* MoO2I adsorbed on Mo(110) with an C precoverage of 8.9 nm⁻², A = 1.12 nm²: rev-vdW-DF2 (remark: the surface itself rearranges; the layer rearranges into a higher form than its reference, and a lower one may exist; the layer has a lower arrangement that the search missed; may include a further rebuilding of the surface) shortest bond from adsorbate Mo to surface Mo 2.52 Å, shortest bond from adsorbate I to surface Mo 2.82 Å, shortest bond from adsorbate O to surface Mo 1.87 Å, Mo-I bond length within the adsorbate 2.97 Å, longest Mo-O bond length within the adsorbate 2.03 Å